First-principles data

Calculations on ThMo2Si2C [P4/mmm] with r2SCAN yield a theoretical density of 8.51 g cm⁻³, an energy above the lowest-energy combination of other phases of -49 meV/atom, an E_coh of 6.24 eV atom⁻¹ and a DOS at EF of 0.41 per eV per atom.
Calculations on Li4Sr3P4 [Immm] with r²SCAN+rVV10 yield a bulk modulus B of 51 GPa.
With AMSET (on r²SCAN's bands), we obtain for Li2Mo3S4 [P1] an electron mobility in the cell of 33.7 cm²/(V s) and a hole mobility μp in the solar cell of 12.8 cm²/(V s).
Calculations on HfIrZn [Pnma] (double counting: fixed, bands: r2scan, kelvin: 600) with r²SCAN+DMFT at 600 K with a fixed double counting yield a magnetic-ion PDOS normalized to the total DOS at the poorer DMFT gap edge (0 when the gap is absent or determined by a wide band) of 0.00 %.
Calculations on LuCoGa5 [P4/mmm] (no spin) with r2SCAN yield an E_form of -0.4 eV atom⁻¹.
With r²SCAN+rVV10, we obtain for Cu3Ga3Te4Se2 [C2] a mean atomic volume of 25 Å^3/atom.
With r2SCAN, we obtain for Sc2Pd5Al [Pbam] an E_form of -0.9 eV atom⁻¹.
With HSE06, we obtain for AlSiTe [R-3m] a computed band gap Eg of 1.5 eV.
With r2SCAN, we obtain for Cu3Au-type TiZn3 a theoretical density of 6.95 g cm⁻³, an energy above the lowest-energy combination of other phases of 1 meV/atom, an E_coh of 2.50 eV atom⁻¹ and a DOS at EF of 0.62 per eV per atom.
With r2SCAN, we obtain for Co3InN [Pm-3m] a theoretical density of 9.10 g cm⁻³, an energy above the lowest-energy combination of other phases of 41 meV/atom, an E_coh of 4.27 eV atom⁻¹ and a DOS at EF of 0.31 per eV per atom.
Calculations on the (20-21) surface of YV6Sn6 [P6/mmm] with r²SCAN+rVV10 yield a γ_surf of 1.9 J/m².
With r²SCAN+rVV10, we obtain for Ti2PSe2 [R-3m] an E_form of -1.3 eV atom⁻¹.
With HSE06, we obtain for Ca2Hf3O8 [C2/m] an E_form of -3.5 eV atom⁻¹.
Calculations on Sr2NiRh [R3m] with r2SCAN yield a mean atomic volume of 31 Å^3/atom.
Calculations on CaYRuH6 [F-43m] with r2SCAN yield a mean atomic volume of 10 Å^3/atom.
With r²SCAN, harmonic, we obtain for Zr5Pt3 [P63/mcm] a lowest Γ-point optical phonon frequency (r2SCAN, negative if imaginary) of 13 cm⁻¹, a highest optical phonon frequency at the Gamma point calculated with r2SCAN without LO/TO splitting of 264 cm⁻¹, a softest cell-doubling zone-boundary phonon in r2SCAN (imaginary frequencies given as negative) of 25 cm⁻¹, a largest-magnitude imaginary frequency in the r2SCAN phonon spectrum (shown as negative, 0 if none) of 0 cm⁻¹, a max. phonon freq. (r2SCAN) of 264 cm⁻¹ and a centre of gravity of the r²SCAN vibrational density of states of 118 cm⁻¹.